Simulation summary

transition-state theory on rev-vdW-DF2//r2SCAN+rVV10 predicts that tricarbonyl(trimethylenemethane)ruthenium adsorbed on a full inhibitor layer of acetone (bound by acetone → C3H5O* + ½ H2; 3.4 per nm²), less one molecule per cell, on clean TiN(100) surface (lateral cell area: 1.78 nm²) (remark: not checked against measurements; with estimated vibrations) has a log10 of the first-order rate constant for molecular desorption in s⁻¹ at 150 °C of 11.6. transition-state theory on rev-vdW-DF2//r2SCAN+rVV10 gives tricarbonyl(trimethylenemethane)ruthenium adsorbed on a full inhibitor layer of butylphosphonic acid (bound by BuPO3H2 → PC4H10O3* + ½ H2; 5.4 per nm²), less one molecule per cell, on clean Co(0001) (lateral cell area: 1.47 nm²) (remark: not checked against measurements; with estimated vibrations) a log10 of the first-order rate constant for molecular desorption in s⁻¹ at 150 °C of 11.9 and a log10 of the first-order rate constant for molecular desorption in s⁻¹ at 250 °C of 13.0. transition-state theory on r2SCAN+rVV10 gives H2 adsorbed on a full inhibitor layer of (dimethylamino)dimethyl(octyl)silane (bound by SiMe2(nOct)(NMe2) + H* → SiC10H23* + C2H7N; 0.7 per nm²) on amorphous SiO₂ with a methylated surface, used as a model of SiOCH, having 2.8 Si-CH₃ and 1.4 OH per square nanometer (lateral cell area: 1.45 nm²) (remark: this method missed its lab check on layers' densities and losses; one patch of a glass that a learned potential made; the slab may have a lower form) a log10 of the first-order rate constant for molecular desorption in s⁻¹ at 350 °C of 13.0 and a log10 of the first-order rate constant for molecular desorption in s⁻¹ at 450 °C of 13.0. transition-state theory on optB88-vdW//r2SCAN+rVV10 predicts that bis(ethylcyclopentadienyl)ruthenium adsorbed on a full inhibitor layer of butanethiol (bound by BuSH + OH* → C4H9S* + H2O; 5.5 per nm²) on wurtzite ZnO(0001) surface hydroxylated with 5.6 OH/nm² at bridging sites (lateral cell area: 1.44 nm²) (remark: not checked against measurements; the polar slab has an unscreened field; with estimated vibrations) has a log10 of the first-order rate constant for molecular desorption in s⁻¹ at 150 °C of 11.7 and a log10 of the first-order rate constant for molecular desorption in s⁻¹ at 250 °C of 13.0. transition-state theory on optB88-vdW//r2SCAN+rVV10 gives Mo(CO)6 adsorbed on HfO₂(1̄11) (monoclinic, chlorinated, terminal Cl 2.3/nm², bridging Cl 6.9/nm²) (lateral cell area: 1.31 nm²) (remark: not checked against measurements; includes the strain of a crowded layer) a log10 of the first-order rate constant for molecular desorption in s⁻¹ at 150 °C of 11.1, a log10 of the first-order rate constant for molecular desorption in s⁻¹ at 250 °C of 12.2 and a log10 of the first-order rate constant for molecular desorption in s⁻¹ at 350 °C of 12.9. transition-state theory on optB88-vdW//r2SCAN+rVV10 gives SiH3(NSi2H6) adsorbed on a full inhibitor layer of butanethiol (bound by BuSH → C4H9S* + ½ H2; 6.1 per nm²) on bare Cu(111) (1.48 nm² cell) (remark: not checked against measurements; with estimated vibrations) a log10 of the first-order rate constant for molecular desorption in s⁻¹ at 150 °C of 11.6, a log10 of the first-order rate constant for molecular desorption in s⁻¹ at 250 °C of 12.5 and a log10 of the first-order rate constant for molecular desorption in s⁻¹ at 350 °C of 13.1. transition-state theory on optB88-vdW//r2SCAN+rVV10 predicts that tris(acetylacetonato)ruthenium adsorbed on a full inhibitor layer of butanethiol (bound by BuSH → C4H9S* + ½ H2; 5.7 per nm²) on clean Ru(0001) (lateral cell area: 1.57 nm²) (remark: not checked against measurements; with estimated vibrations) has a log10 of the first-order rate constant for molecular desorption in s⁻¹ at 150 °C of 8.6, a log10 of the first-order rate constant for molecular desorption in s⁻¹ at 250 °C of 10.7 and a log10 of the first-order rate constant for molecular desorption in s⁻¹ at 350 °C of 12.1. transition-state theory on r2SCAN+rVV10 predicts that HfI4 adsorbed on a full inhibitor layer of butanethiol (bound by BuSH → C4H9S* + ½ H2; 6.1 per nm²), less one molecule per cell, on clean W(110) (lateral cell area: 1.48 nm²) (remark: not checked against measurements; the reference layer relaxed to a lower form; with estimated vibrations) has a log10 of the first-order rate constant for molecular desorption in s⁻¹ at 150 °C of 12.6.